ωB97M-V//ωB97X-D3(BJ) gives gaseous GeCl3(NCO) (name: trichloro(isocyanato)germane) a proportion of Cl 3p character in the extra electron's orbital in the optimised anion structure of 47 %, a proportion of Ge 4s character in the extra electron's orbital in the optimised anion structure of 30 %, a proportion of Ge 4p character in the extra electron's orbital in the optimised anion structure of 14 % and a root-mean-square orbital radius r_rms of the excess electron (relaxed anion) of 2.2 Å.
ωB97M-V//ωB97X-D3(BJ) gives gaseous SnCl3(NCO) (name: trichloro(isocyanato)tin) a proportion of Cl 3p character in the extra electron's orbital in the optimised anion structure of 44 %, a proportion of Sn 5s character in the extra electron's orbital in the optimised anion structure of 34 %, a proportion of Sn 5p character in the extra electron's orbital in the optimised anion structure of 14 % and a root-mean-square orbital radius r_rms of the excess electron (relaxed anion) of 2.3 Å.
ωB97M-V//ωB97X-D3(BJ) predicts that gaseous SiFCl3 (name: trichlorofluorosilane) has a proportion of Cl 3p character in the extra electron's orbital in the optimised anion structure of 39 %, a proportion of Si 3s character in the extra electron's orbital in the optimised anion structure of 31 %, a proportion of Si 3p character in the extra electron's orbital in the optimised anion structure of 21 %, a weight of the relaxed anion's excess-electron orbital outside the span of the occupied free-atom shells of 5 % and a root-mean-square orbital radius r_rms of the excess electron (relaxed anion) of 2.1 Å.
ωB97M-V//ωB97X-D3(BJ) gives gaseous Sn(SiCl3)Cl3 (name: trichloro(trichlorosilyl)tin) a proportion of Cl 3p character in the extra electron's orbital in the optimised anion structure of 32 %, a proportion of Sn 5s character in the extra electron's orbital in the optimised anion structure of 22 %, a proportion of Sn 5p character in the extra electron's orbital in the optimised anion structure of 16 %, a proportion of Si 3s character in the extra electron's orbital in the optimised anion structure of 15 %, a proportion of Si 3p character in the extra electron's orbital in the optimised anion structure of 8 % and a weight of the relaxed anion's excess-electron orbital outside the span of the occupied free-atom shells of 5 %.
ωB97M-V//ωB97X-D3(BJ) predicts that gaseous GeCl3(OPh) (name: trichloro(phenoxy)germane) has a proportion of Cl 3p character in the extra electron's orbital in the optimised anion structure of 46 %, a proportion of Ge 4s character in the extra electron's orbital in the optimised anion structure of 29 %, a proportion of Ge 4p character in the extra electron's orbital in the optimised anion structure of 14 % and a root-mean-square orbital radius r_rms of the excess electron (relaxed anion) of 2.3 Å.